First-principles data

Calculations on tetragonal NaTlPo (P4/nmm) with r2SCAN+rVV10 yield a calculated energy gap of 1.06 eV.

With HSE06, we obtain for triclinic Li2PbPuCl8 (P-1) a calculated energy gap of 1.92 eV.

Calculations on monoclinic SrTa4S8 (C2/m) with HSE06 yield a calculated energy gap of 0.28 eV.

With r2SCAN, we obtain for orthorhombic Y2RhSi (Amm2) a calculated energy gap of 0.00 eV.

With HSE06, we obtain for tetragonal RbK2PtO4 (I-4m2) a calculated energy gap of 2.04 eV.

With HSE06, we obtain for hexagonal Nb2Fe3Sn (P63/mmc) a calculated energy gap of 0.00 eV.

Calculations on tetragonal RaPtCm2O5 (P4/mbm) with HSE06 yield a calculated energy gap of 4.01 eV.

With HSE06, we obtain for tetragonal Sr2CuO2I2 (I4/mmm) a calculated energy gap of 2.28 eV.

Calculations on monoclinic C3H16As2N2O8 (C2/c) with HSE06 yield a calculated energy gap of 6.49 eV.

With r2SCAN, we obtain for hexagonal MnPdGe (P-62m) a calculated energy gap of 0.00 eV.

With HSE06, we obtain for tetragonal Cs2(N3)Cl (P4/mbm) a calculated energy gap of 5.17 eV.

Calculations on orthorhombic Li4SnO4 (Cmcm) with HSE06 yield a calculated energy gap of 4.50 eV.